First-principles data

| crystal | symmetry | system | method | remark | highest zone-center phonon [cm⁻¹] |
|---|---|---|---|---|---|
| CdHg3Te4 | P-4m2 | applied [100]–[001] shear of +3% | PET-OMat-S (machine-learned potential) | without LO-TO splitting | 136 |